| crystal | space group | case | theory | remark | result |
|---|---|---|---|---|---|
| SSe3SiSn2 | Cm | Cm atomic arrangement with 56% mixed pairs | r2SCAN meta-GGA | - | cell parameter a 9.898 Å; b 7.778 Å; unit cell dimension c 6.258 Å; D_calc 4.165 g/cc; mean nearest-neighbour distance 2.353 Å |
| AsCd2GeP3Sn | P1 | - | HSE06 hybrid DFT | - | calculated band-gap energy 1.15 eV |
| C14H16Cu2N8S4 | P-1 | at 1 GPa | DFT-LDA | - | maximum local spin moment 0.412 μ_B |
| Pd2RuSi4 | R-3m | - | r2SCAN meta-GGA | - | cell volume per atom 15.5 Å^3/atom |
| Hf3SbN | Pm-3m | - | r2SCAN meta-GGA | - | D_calc 12.67 g/cc; mean nearest-neighbour distance 2.408 Å; cell parameter a 4.447 Å; mean bond length between the Sb site and its 12 nearest neighbours 3.145 Å |
| Hf3Sn | Pm-3n | - | DFT (PBEsol) | - | Poisson's ratio (Voigt–Reuss–Hill average) 0.336; longitudinal sound speed in the polycrystalline material 3.693 km s⁻¹; shear sound speed (polycrystalline) 1.835 km s⁻¹; Θ_D (elastic) 222.2 K |
| CoInRuZr | F-43m | - | DFT (PBEsol) | - | DOS near E_F (about ±0.2 eV) 0.186 states/eV per atom; average Fermi velocity 3.319 10⁵ m/s; Hill shear modulus 86.43 GPa; E_VRH 224.3 GPa; C11 289.7 GPa; C12 132.4 GPa |
| Pd7V | I4/mmm | - | DFT (PBEsol) | - | cell parameter a 3.869 Å; unit cell dimension c 15.25 Å; D_calc 11.58 g/cc; mean nearest-neighbour distance 2.678 Å |
| BaGa2HfO6 | R-3 | - | DFT (PBEsol) | - | static ε_r 18.1 |
| GeNi4Si | Pmn2_1 | - | HSE06 hybrid DFT | - | DOS near E_F (about ±0.4 eV) 0.267 states/eV per atom |
| CrSe6Zr3 | R-3 | - | DFT (PBEsol) | - | formation energy -1.21 eV per atom |
| Mn2Se3 | R-3 | - | HSE06 hybrid DFT | doubtful: it includes the strain energy of another functional's geometry | formation energy -0.41 eV per atom |
| MoO3-II | P2_1/m | - | r²SCAN+rVV10 | - | smallest first-neighbour distance of oxygen 1.674 Å; maximum first-shell bond length around oxygen 1.942 Å |
| Au2CuPd5 | I4/mmm | - | SevenNet-0 (machine-learned potential) | - | cell volume per atom 15.7 Å^3/atom |
| B3GaN2P2 | - | freestanding sheet, uniaxial strain of +2% in the sheet plane, transverse to the shortest primitive vector | DFT-LDA | - | calculated band-gap energy 1.53 eV |
| Ag2BaSe4Si | I-42m | - | PET-MAD-S 1.6 (machine-learned potential) | - | lowest optical phonon frequency at Γ (imaginary shown as negative) 26.12 cm⁻¹ |
| MoNb2TaW4 | R-3m | - | HSE06 hybrid DFT | - | formation energy -0.06 eV per atom |
| CF3I3Si | C2/m | - | HSE06+BSE | - | binding energy E_bind of the lowest momentum-direct exciton 1.429 eV |
| GaAl5P4As2 | Cm | -1% biaxial strain in the (001) plane | HSE06@PBE | - | calculated band-gap energy 2.20 eV |
| C28H22O2S4 | P2_1/c | - | r²SCAN+D3(BJ) | - | smallest first-neighbour distance of carbon 1.078 Å; maximum first-shell bond length around carbon 1.440 Å |
| FeIr2Nb3Ti6 | Cmmm | - | mBEEF | - | calculated band-gap energy 0.00 eV |
| Lu3O | P6_3/mcm | in the Sc3O lattice | DFT-LDA | - | calculated band-gap energy 0.00 eV |
| TlCdCrF6 | P312 | - | rMS-RPBEl | - | maximum local spin moment 2.864 μ_B |
| Ag3AsK3Sb | R3m | - | evGW0@PBEsol | - | calculated band-gap energy 1.89 eV |
| Au4Hf | I4/mmm | - | PBEsol+SOC | - | calculated band-gap energy 0.00 eV |
| F6MgZr | P4/mmm | P4/mmm atomic arrangement with 33% mixed pairs | HSE06 hybrid DFT | - | cell volume per atom 16.8 Å^3/atom |
| CCl3F3Pb | C2/m | - | HSE06+D3 | - | calculated minimum direct band gap 3.928 eV |
| C3Ge2Si2Sn | P1 | biaxially strained by -2.4% in the (001) plane | DFT (PBEsol) | - | cell volume per atom 13.9 Å^3/atom |
| AlCu4InS6 | Cm | uniaxial strain ε = +2% along [001] | DFT-LDA | - | DOS near E_F (about ±0.4 eV) 0.513 states/eV per atom |
| RbIBr6 | R-3m | - | LAK | doubtful: it relaxed to a cell whose proportions differ from the given one's by over 8% | calculated band-gap energy 1.31 eV |
| Hf2Pt2SSe7 | P3m1 | - | vdW-DF3-opt2 | doubtful: it includes the strain energy of another functional's geometry | formation energy -0.91 eV per atom |
| O4ScTa | P2_1 | +3% shear deformation between [100] and [010] | r2SCAN meta-GGA | - | conduction-band effective mass 2.27 mₑ |